Computed values

Cu monomer on W(110) with a quarter of the first-layer atoms replaced by Zn
functional: r2SCAN+rVV10
remark: the added element's arrangement is assumed
nearest-neighbour distance to W at the preferred adsorption site: 2.51 Å
perpendicular height over the clean surface's highest atom, in the most favorable site: 1.52 Å
Bader charge at the preferred adsorption site: -0.26 e
absolute value of the Hirshfeld-projected spin moment on the adatom, most stable site: 0.00 μ_B